Formula; Space group; Case; Theory; Remark; Computed smallest direct gap [eV]
K2TaNbO6; Imm2, orthorhombic; (010) in-plane biaxial strain of -1%; DD-r2SCANH+SOC; doubtful: the cell's symmetry or starting geometry may have kept it from a lower structure; 3.646
Mg2V2O7; C2/m; -; M08-SO; -; 7.416
V2MoO8; Cmm2, orthorhombic; (001) in-plane biaxial strain of -1%; HSE12; -; 3.183
Cs2SnBrCl3I2; Fmm2, orthorhombic; (100) in-plane biaxial strain of +1%; HSE06; -; 1.889
Zr3S5Se; R3, rhombohedral; -; DD-PBE0; -; 1.971
C6H4ClNO2; P1; at 1 GPa; r2SCANh; -; 4.330
rocksaline MgMoN2; -; -; GW (G0W0@r2SCAN); -; 2.257
Rb4Li2BiSb; Amm2, orthorhombic; uniaxially strained by +3% along [001]; r2SCAN; -; 1.089